| formula | space group | functional | result |
|---|---|---|---|
| CsTlSbF<sub>5</sub> | #63 | r2SCAN | n(Cs 5p) per atom summed over filled states 5.9; occupied Cs 5p band center relative to the valence band maximum -6.36 eV; n(Tl 6s) per atom summed over filled states 1.9; occupied Tl 6s band center relative to the valence band maximum -2.57 eV; n(Tl 6p) per atom summed over filled states 0.4; occupied Tl 6p band center relative to the valence band maximum -3.27 eV |
| C<sub>6</sub>H<sub>4</sub>IN<sub>3</sub> | #64 | r²SCAN+rVV10 | n(C 2p) per atom summed over filled states 2.5; occupied C 2p band center relative to the valence band maximum -5.19 eV; n(H 1s) per atom summed over filled states 0.6; occupied H 1s band center relative to the valence band maximum -6.94 eV; n(N 2p) per atom summed over filled states 3.7; occupied N 2p band center relative to the valence band maximum -4.65 eV |
| CuZn2 | Cmcm | r2SCAN | n(Cu 3d) per atom summed over filled states 9.8; centre of gravity of the occupied Cu 3d states with respect to the Fermi energy -3.39 eV; n(Zn 3d) per atom summed over filled states 10; centre of gravity of the occupied Zn 3d states with respect to the Fermi energy -7.86 eV |
| La2Pd3Al4Sn | P-4m2 | r2SCAN | n(Al 3p) per atom summed over filled states 2.1; centre of gravity of the occupied Al 3p states with respect to the Fermi energy -2.65 eV; n(Sn 5s) per atom summed over filled states 1.2; centre of gravity of the occupied Sn 5s states with respect to the Fermi energy -8.15 eV; n(Sn 5p) per atom summed over filled states 2.8; centre of gravity of the occupied Sn 5p states with respect to the Fermi energy -3.49 eV |
| Bi<sub>2</sub>Cu<sub>2</sub>InO<sub>4</sub>S<sub>2</sub> | #139 | r²SCAN+rVV10 | n(Bi 6s) per atom summed over filled states 1.7; centre of gravity of the occupied Bi 6s states with respect to the Fermi energy -9.33 eV; n(Bi 6p) per atom summed over filled states 1.5; centre of gravity of the occupied Bi 6p states with respect to the Fermi energy -4.44 eV; n(Cu 3d) per atom summed over filled states 9.6; centre of gravity of the occupied Cu 3d states with respect to the Fermi energy -2.45 eV |
| Y2NiIr4Si3 | P-4m2 | r2SCAN | n(Si 3p) per atom summed over filled states 2.8; centre of gravity of the occupied Si 3p states with respect to the Fermi energy -4.47 eV |
| HoTaO4 | C2/c | r2SCAN | n(Ho 5d) per atom summed over filled states 1.1; occupied Ho 5d band center relative to the valence band maximum -2.94 eV; n(Ta 5d) per atom summed over filled states 2.4; occupied Ta 5d band center relative to the valence band maximum -3.48 eV; n(O 2p) per atom summed over filled states 4.9; occupied O 2p band center relative to the valence band maximum -2.18 eV |
| Ni<sub>3</sub>PtGa<sub>3</sub>Al | #146 | r2SCAN | n(Ga 4p) per atom summed over filled states 2.3; centre of gravity of the occupied Ga 4p states with respect to the Fermi energy -4.34 eV; n(Al 3p) per atom summed over filled states 2.2; centre of gravity of the occupied Al 3p states with respect to the Fermi energy -4.23 eV |
| TlGaCl5 | P-1 | r²SCAN+rVV10 | n(Cl 3p) per atom summed over filled states 5.4; occupied Cl 3p band center relative to the valence band maximum -1.45 eV |
| Sc<sub>2</sub>AsSe | #194 | r2SCAN | n(Se 4p) per atom summed over filled states 4.8; centre of gravity of the occupied Se 4p states with respect to the Fermi energy -4.52 eV |
| FeH<sub>2</sub>P<sub>3</sub>O<sub>10</sub> | #14 | r²SCAN+U | n(Fe 3d) per atom summed over filled states 5.6; occupied Fe 3d band center relative to the valence band maximum -5.44 eV; n(H 1s) per atom summed over filled states 0.4; occupied H 1s band center relative to the valence band maximum -7.48 eV; n(P 3p) per atom summed over filled states 1.1; occupied P 3p band center relative to the valence band maximum -5.63 eV |
| C<sub>9</sub>H<sub>12</sub>N<sub>2</sub>O<sub>3</sub> | #2 | r²SCAN+rVV10 | n(N 2p) per atom summed over filled states 3.3; occupied N 2p band center relative to the valence band maximum -5.33 eV |
| Mn<sub>5</sub>Rh<sub>6</sub>As | #71 | r2SCAN | n(As 4p) per atom summed over filled states 3.5; centre of gravity of the occupied As 4p states with respect to the Fermi energy -5.19 eV |
| NbSe2IBr | P-1 | r²SCAN+rVV10 | n(Nb 4d) per atom summed over filled states 4.0; n(Se 4p) per atom summed over filled states 4.1; occupied Se 4p band center relative to the valence band maximum -3.70 eV; n(I 5p) per atom summed over filled states 5.2; occupied I 5p band center relative to the valence band maximum -2.43 eV; n(Br 4p) per atom summed over filled states 5.3 |
| TaNbMn<sub>2</sub> | #123 | r2SCAN | n(Ta 5d) per atom summed over filled states 4.0; centre of gravity of the occupied Ta 5d states with respect to the Fermi energy -2.79 eV; n(Nb 4d) per atom summed over filled states 4.3; centre of gravity of the occupied Nb 4d states with respect to the Fermi energy -2.83 eV; n(Mn 3d) per atom summed over filled states 5.9; centre of gravity of the occupied Mn 3d states with respect to the Fermi energy -1.91 eV |
| La<sub>23</sub>Mg<sub>4</sub>Rh<sub>7</sub> | #186 | r2SCAN | n(La 5d) per atom summed over filled states 2.3; centre of gravity of the occupied La 5d states with respect to the Fermi energy -1.41 eV; n(La 4f) per atom summed over filled states 0.1; centre of gravity of the occupied La 4f states with respect to the Fermi energy -1.51 eV; n(Rh 4d) per atom summed over filled states 8.3; centre of gravity of the occupied Rh 4d states with respect to the Fermi energy -2.67 eV |
| Fr<sub>2</sub>PuO<sub>4</sub> | #139 | r²SCAN+U | n(Pu 6d) per atom summed over filled states 1.7; occupied Pu 6d band center relative to the valence band maximum -3.71 eV; n(Pu 5f) per atom summed over filled states 4.7; occupied Pu 5f band center relative to the valence band maximum -2.13 eV; n(O 2p) per atom summed over filled states 4.6; occupied O 2p band center relative to the valence band maximum -2.45 eV |
| Sr2Au6Ga | Fm-3m | r2SCAN | n(Au 5d) per atom summed over filled states 9.8; centre of gravity of the occupied Au 5d states with respect to the Fermi energy -4.55 eV; n(Ga 4s) per atom summed over filled states 1.4; centre of gravity of the occupied Ga 4s states with respect to the Fermi energy -7.28 eV; n(Ga 4p) per atom summed over filled states 2.7; centre of gravity of the occupied Ga 4p states with respect to the Fermi energy -3.52 eV |
| KLiSeO<sub>3</sub>·2H<sub>2</sub>O | #1 | r2SCAN | n(O 2p) per atom summed over filled states 5.0; occupied O 2p band center relative to the valence band maximum -2.88 eV |
| TiMnRuGa | F-43m | r2SCAN | n(Ga 4s) per atom summed over filled states 1.2; centre of gravity of the occupied Ga 4s states with respect to the Fermi energy -7.74 eV; n(Ga 4p) per atom summed over filled states 2.6; centre of gravity of the occupied Ga 4p states with respect to the Fermi energy -3.63 eV |
| CaNiRuAs2 | I-4m2 | r2SCAN | n(As 4p) per atom summed over filled states 3.9; centre of gravity of the occupied As 4p states with respect to the Fermi energy -4.44 eV |
| Sr<sub>2</sub>CaTe<sub>3</sub> | #71 | r²SCAN+rVV10 | n(Te 5s) per atom summed over filled states 1.8; occupied Te 5s band center relative to the valence band maximum -9.84 eV; n(Te 5p) per atom summed over filled states 5.4; occupied Te 5p band center relative to the valence band maximum -1.41 eV |
| K<sub>4</sub>IrO<sub>6</sub> | #167 | r2SCAN | n(K 3p) per atom summed over filled states 5.9; occupied K 3p band center relative to the valence band maximum -12.64 eV; n(Ir 5d) per atom summed over filled states 5.7; occupied Ir 5d band center relative to the valence band maximum -6.30 eV; n(O 2p) per atom summed over filled states 4.9; occupied O 2p band center relative to the valence band maximum -2.49 eV |
| HfCoGa2 | I4mm | r2SCAN | n(Ga 4p) per atom summed over filled states 2.3; centre of gravity of the occupied Ga 4p states with respect to the Fermi energy -3.64 eV |